- HfSiO4 (I41/amd), Mn on Si's site: r2SCAN (remark: this charge state isn't settled) nearest-neighbour Mn–O distance, charge state +3 1.61 Å, Mn displacement from the ideal lattice site, charge state +3 0.00 Å
- Pb2ZrTiO6 (R3m), Mn on Ti's site: DD-RSH-CAM (remark: this charge state isn't settled) nearest-neighbour Mn–O distance, charge state -2 2.08 Å, Mn displacement from the ideal lattice site, charge state -2 0.04 Å, nearest-neighbour Mn–O distance, charge state -3 2.08 Å, Mn displacement from the ideal lattice site, charge state -3 0.02 Å
- tetragonal PbTiO₃ (P4mm), Mn substituting for Pb: r2SCAN nearest-neighbour Mn–O distance, charge state +1 1.87 Å, Mn displacement from the ideal lattice site, charge state +1 1.20 Å